Computed values

- a-HfO2 with a surface OH coverage of 6.7 per nm², reaction C6H15OSi* + H* → C6H16OSi at a full inhibitor layer of butyl(dimethylamino)dimethylsilane (bound by SiMe2(nBu)(NMe2) + H* → SiC6H15* + C2H7N; 2.5 per nm²), 1.19 nm² periodic slab model: ωB97M-V//r2SCAN+rVV10 (remark: r2SCAN+rVV10 missed its lab check on layers' densities and losses; one patch of a glass that a learned potential made; other bonds change too) energy of reaction to the separated products 1.87 eV, energy of desorption of the volatile product 1.62 eV
- amorphous Si3N4 with 4.3 NH2 and 4.3 NH per nm², reaction N-H* + MoO2Cl2 → N-MoO2Cl* + HCl at a full inhibitor layer of HCOOH (bound by HCOOH + NH2* → CHO2* + NH3; 4.3 per nm²), 1.16 nm² cell: rev-vdW-DF2//r2SCAN+rVV10 (remark: not checked against measurements; its edge-sharing tetrahedra may be unusually reactive; one patch of a glass that a learned potential made; the slab has a lower form) ΔEr for forming the adsorbed products from the non-interacting reactants -0.43 eV